## ZnAuGe (#216), Ag_Au, 1-in-8 replacement
DFT-PBEsol results
substitution energy: 0.8 eV

## Cu2CoRu (#123), Pt_Co, 1-in-9 replacement
PET-OMat-S (machine-learned potential) results
substitution energy: -0.7 eV

## Ni2PdFe6Mn3 (#99), Co_Ni (next to 8 Fe and 4 Mn), 1-in-8 replacement
DFT-r2SCAN results
substitution energy: 0.2 eV

## TlNaFr2Cl6 (#225), Li_Na, 1-in-4 replacement
r2SCAN+D4 results
substitution energy: 0.2 eV

## BaTiO3 (barium metatitanate) (#20), Y_Ba (site 1 of 2), 1-in-6 replacement
DFT-PBEsol results
substitution energy: 0.1 eV

## Ga2AsSb (#31), Sn_Ga (next to 1 As and 3 Sb), 1-in-16 replacement
DFT-r2SCAN results
remark: doubtful
substitution energy: 1.4 eV

## Ta3TeI7 (P63mc), Br substituting for I (site 2 of 3), 1 in 28
MACE-MPA-0+D3(BJ) (machine-learned potential) results
substitution energy: -0.5 eV

## rock-salt hafnium(III) nitride (#225), Sb_Hf, 1-in-27 replacement
r2SCAN+SOC results
substitution energy: 7.7 eV

## cubic strontium titanium trioxide, Ir_Ti, 1-in-8 replacement
MS0 results
remark: doubtful: it includes the strain energy of another functional's geometry
substitution energy: 8.7 eV

## Ni5AuTe8 (#119), Pt_Ni (4-fold site), 1-in-10 replacement
DFT-r2SCAN results
substitution energy: -0.4 eV

## AlLa2SrO (#10), B_O, 1-in-6 replacement
optB88-vdW results
remark: doubtful: it includes the strain energy of another functional's geometry
substitution energy: 7.4 eV

## In4Rh2Sc3 (#174), Al_In (12-fold site), 1-in-12 replacement
N12 results
substitution energy: -0.4 eV

## hexagonal titanium diboride, Re_Ti, 1-in-8 replacement
DFT-HSE06 results
substitution energy: 3.4 eV

## Hf3AlN (Cmcm), As substituting for Al, 1 in 6
DFT-r2SCAN results
substitution energy: -1.2 eV

## Hg6CdTe7 (#8), Br_Te (site 6 of 7), 1-in-21 replacement
r2SCAN+SOC results
remark: doubtful: it includes the strain energy of another functional's geometry
substitution energy: -0.1 eV

## Al3Ga5N4P4 (#160), C_N (site 2 of 4), 1-in-12 replacement
DFT-HSE06 results
remark: doubtful: it includes the strain energy of another functional's geometry
substitution energy: 2.3 eV

## InCuLa (#157), Mg_In, 1-in-9 replacement
BEEF-vdW results
remark: doubtful: it includes the strain energy of another functional's geometry
substitution energy: 0.5 eV

## AlNb2TaB8 (#191), Ti_Ta, 1-in-4 replacement
DFT-HSE06 results
substitution energy: -1.5 eV

## 2H-CuScO2, vanadium dopant on a scandium site, 1-in-8 replacement
DFT-HSE06 results
remark: doubtful: it includes the strain energy of another functional's geometry
substitution energy: 2.5 eV

## V2CaO5 (#11), Ir_Ca, 1-in-4 replacement
DFT-PBEsol results
remark: doubtful: it relaxed to a cell whose proportions differ from the given one's by over 8%
substitution energy: 7.8 eV

## In2Au2Ca (#2), Tl_In (5-fold site), 1-in-12 replacement
r2SCAN+SOC results
remark: doubtful: it includes the strain energy of another functional's geometry
substitution energy: 0.6 eV

## Al2TaTi3N2 (#156), O_N (next to 3 Ta and 3 Ti), 1-in-8 replacement
DFT-PBEsol results
substitution energy: -0.5 eV

## Tl2TiFCl4 (P4/mmm), Br substituting for Cl, 1 in 16
PET-OMat-S (machine-learned potential) results
substitution energy: 0.5 eV

## 1T-stannic selenide, Si_Se, 1-in-18 replacement
PET-OMAD-S (machine-learned potential) results
remark: doubtful: it includes the strain energy of another functional's geometry
substitution energy: 1.8 eV